Calculated properties

Calculations on Zr single atom on pristine 1T-phase HfSe2 monolayer, free-standing with HSE06+rVV10 on r2SCAN+rVV10 geometries (remark: the same calculation in r2SCAN+rVV10 missed its lab check; may not be converged) yield a binding energy at the most stable site, relative to the free atom (positive = bound) of 4.76 eV and a penetration transition-state energy vs. free atom of -2.62 eV.